crystal	method	remark	upper-terrace surface diffusion activation energy, hop mechanism [eV]	activation energy for adatom hopping along the foot of the step [eV]	energy barrier for an adatom at the upper step edge to hop down to the lower terrace [eV]	Ehrlich-Schwoebel (ES) barrier, hopping mechanism, as descent saddle minus terrace saddle [eV]	push-out barrier for step descent, from the upper edge [eV]	Ehrlich–Schwoebel barrier for exchange (step-descent saddle energy minus terrace saddle energy) [eV]
single Cr adatom at a close-packed step of Al(100)	RPBE	the same calculation in r2SCAN+rVV10 missed its lab check on barriers	0.620	0.331	0.856	0.196	0.289	-0.371
a single Ir adatom at a close-packed step of Nb(110)	PBEsol	the same calculation in r2SCAN+rVV10 missed its lab check on barriers; the adatom is metastable, as it's lower once it enters or rearranges the surface	0.571	0.572	1.549	1.044	0.393	-0.112